HSE06 predicts that a defect pair of hydrogen in an interstitial position and an oxygen vacancy defect in theta-alumina (charge 0, spin 1/2, on the O site with 3 Al at a mean 1.79 Å, about Cs symmetry, nucleus: Al with 3 O at 1.76 to 1.80 Å and 1 H at 1.93 Å, with the most spin, mean of 2 alike) (remark: this charge is never the stable one; the isotropic part lacks core polarization) has a principal ²⁷Al hyperfine value (smallest in size) of 398 MHz, a principal ²⁷Al hyperfine value (middle in size) of 399 MHz and a principal ²⁷Al hyperfine value (largest in size) of 477 MHz.

HSE06 gives aluminum-site palladium in wurtzite aluminum nitride (space group P6_3mc) (charge -2, spin 1/2, about Cs symmetry, nucleus: Al with 4 N at 1.81 to 1.91 Å, 3.2 Å from the atom with the most spin) (remark: the isotropic part lacks core polarization) a principal ²⁷Al hyperfine value (smallest in size) of 1.98 MHz, a principal ²⁷Al hyperfine value (middle in size) of 2.60 MHz and a principal ²⁷Al hyperfine value (largest in size) of 3.78 MHz.